DFT results

With r²SCAN+D3(BJ)-ATM+SOC, we obtain for P at the As position (site 2 of 3) in monoclinic Al5As3InN3 (Cm) (1 of 9 replaced) (remark: doubtful: it includes the strain energy of another functional's geometry) a substitution energy of -0.47 eV. With MS0, we obtain for Zr at the La position (9-fold site) in tetragonal ordered La4As2.5P0.5 (I-4) (1 of 16 replaced) (remark: doubtful: it includes the strain energy of another functional's geometry) a substitution energy of 1.16 eV. Calculations on Cl at the O position (site 8 of 9) in monoclinic Al2O3 (Pm) (1 of 18 replaced) with HSE (remark: doubtful: it includes the strain energy of another functional's geometry) yield a substitution energy of 5.40 eV. Calculations on Sn at the In position in monoclinic Ag7Au3In2 (P2/m) (1 of 4 replaced) with LDA (remark: doubtful: it includes the strain energy of another functional's geometry) yield a substitution energy of 0.01 eV. Calculations on Zn substituting for In (site 1 of 2) in In2Al5As7 (R3m) (1 in 6) with LDA (remark: doubtful: it includes the strain energy of another functional's geometry) yield a substitution energy of 0.34 eV. Calculations on W at the Ti position (8-fold site) in hexagonal Si3Ti5 (1 of 20 replaced) with PET-OMAD-S (machine-learned potential) yield a substitution energy of 0.59 eV. With OFR2, we obtain for Ru substituting for Co in Co2FeSi (Fm-3m) (1 in 16) (remark: doubtful: it includes the strain energy of another functional's geometry) a substitution energy of 0.27 eV. Calculations on Se at the Te position in orthorhombic Sc5Si2Te (Fmmm) (1 of 4 replaced) with r²SCAN yield a substitution energy of -0.29 eV. With OFR2, we obtain for Ag substituting for Be in zinc-blende BeSe (F-43m) (1 in 27) (remark: doubtful: it includes the strain energy of another functional's geometry) a substitution energy of 2.82 eV. With HSE, we obtain for La substituting for Y in MgYSc4 (P4/mmm) (1 in 4) (remark: doubtful: it includes the strain energy of another functional's geometry) a substitution energy of 0.03 eV. With GGA-PBEsol, we obtain for Ta at the Sc position in tetragonal Pt2ScSi2 (P4/nmm) (1 of 8 replaced) a substitution energy of 2.12 eV. Calculations on Hf at the Sc position in cubic Ge6Rh7Sc4 (Im-3m) (1 of 8 replaced) with r²SCAN-L (remark: doubtful: it includes the strain energy of another functional's geometry) yield a substitution energy of 0.38 eV. With optB88-vdW, we obtain for Pb at the Sb position in monoclinic In3S6Sb (P21/m) (1 of 4 replaced) (remark: doubtful: it includes the strain energy of another functional's geometry) a substitution energy of 0.16 eV. Calculations on Sb at the S position (site 3 of 3) in triclinic ordered W0.75Mo0.25S0.75Te1.25 (P1) (1 of 6 replaced) with rev-vdW-DF2 (remark: doubtful: it includes the strain energy of another functional's geometry) yield a substitution energy of 2.27 eV. With r²SCAN, we obtain for Sb at the Mg position in calcium titanate-type Al2MgO4 (1 of 10 replaced) a substitution energy of 9.54 eV. With HSE, we obtain for Pd at the Zr position in tetragonal O2Zr (P42/nmc) (1 of 16 replaced) a substitution energy of 11.07 eV. Calculations on P at the Si position (site 2 of 3) in tetragonal ordered Ge0.125Si0.875 (I-42m) (1 of 28 replaced) with GGA-PBEsol yield a substitution energy of 0.13 eV. Calculations on Ge at the Ta position (site 1 of 2) in triclinic BiO4Ta (1 of 4 replaced) with HSE yield a substitution energy of 6.95 eV. With GGA-PBEsol, we obtain for Bi at the Sb position (4-fold site) in orthorhombic AuLa2Pd4Sb3 (C222) (1 of 9 replaced) a substitution energy of 0.57 eV. Calculations on Sb substituting for Te (site 1 of 3) in a sheet of Pt4S2Se3Te3 (1 in 6) with r²SCAN+D3(BJ)-ATM yield a substitution energy of 0.07 eV. Calculations on Au at the Li position in layered LiNbO2 (1 of 8 replaced) with r²SCAN yield a substitution energy of 7.12 eV. Calculations on N substituting for S (site 1 of 2) in In3Se2S2 (R3m) (1 in 8) with GGA-PBEsol yield a substitution energy of 1.33 eV. With r²SCAN, we obtain for Pt at the Cu position in cubic Cu4MgY (F-43m) (1 of 16 replaced) a substitution energy of -1.52 eV. Calculations on W at the Nb position in tetragonal Mo7Nb (P4/mmm) (1 of 4 replaced) with HSE (remark: doubtful: it includes the strain energy of another functional's geometry) yield a substitution energy of 0.45 eV.